Computed values

formula	symmetry	theory	color coordinate L*	CIELAB red-green coordinate a*	colour coordinate b*	C*
NiCu5Zn2	Pbam, #55	DFT (r2SCAN)	87	-1	8	8
La4YS4	I4/m, #87	r2SCAN+rVV10	67	10	12	15